First-principles data

Q: What does WC give for trigonal Pt$_2$Rh [P-3m1, No. 164] (remark: doubtful: it includes the strain energy of another functional's geometry)?
A: The ΔH$_f$ is 0.01 eV atom⁻¹.

Task: estimate the PBEsol result for the alpha-Ga(001) surface (d$_{slab}$ = 6.7 Å).
Answer: work function φ 4.27 eV
In the lab, Ga (Cmce) shows a work function of 4.1 eV.

Q: What does LDA give for the orthorhombic GeSi$_5$(010) surface [Imm2, No. 44] (H-capped slab of thickness 5.8 Å)?
A: The EA is 3.46 eV.

Q: What does PBEsol give for Co3PdSi4 [R3] (remark: doubtful: the average over energy may be far from the value at the Fermi level itself, and can even change the other way)?
A: The density of states within about 0.4 eV of the Fermi energy is 0.351 states/eV per atom.

Q: What does PBEsol give for the MgAgAs-type AuScSn(110) surface (d$_{slab}$ = 11.3 Å)?
A: The surface energy is 1.47 J/m².

Q: What does PET-MAD-S 1.6 (machine-learned potential) give for rhombohedral AlGa$_2$N$_4$Y [R-3m, No. 166]?
A: The atomic volume is 10.4 Å^3/atom.

Q: What does PBE+SOC give for the Au(111) surface (d$_{slab}$ = 9.4 Å)?
A: The density of states within about 0.2 eV of the Fermi energy is 0.311 states/eV per atom.

Q: What does PBE give for orthorhombic As$_3$In$_4$Sb [Pmm2, No. 25]?
A: The a-axis lattice constant is 4.445 Å, the lattice parameter b is 8.898 Å, the cell parameter along the c axis is 6.284 Å, the theoretical density is 5.383 g/cc, the average nearest-neighbour interatomic distance is 2.698 Å and the average distance d$_{avg}$ from As to the 4 nearest atoms is 2.690 Å.

Task: estimate the r2SCAN result for the monoclinic AgIn$_3$Na$_2$S$_6$(010) surface [C2/m, No. 12] (d$_{slab}$ = 5.7 Å).
Answer: surface energy 0.65 J/m²

Q: What does HSE06@PBE give for monoclinic O$_4$SiSn [C2, No. 5]?
A: The calculated band gap is 4.32 eV.

Task: estimate the PBE result for PdNi [Pmmn].
Answer: softest optical mode frequency at q = 0 (negative if unstable) 110.1 cm^-1

Task: estimate the vdW-DF-cx result for the hcp Cu(0001) surface (d$_{slab}$ = 6.3 Å).
Answer: calculated band gap 0.00 eV
In the lab, bulk Cu (Fm-3m) shows a band gap of 0 eV (a metal, no gap).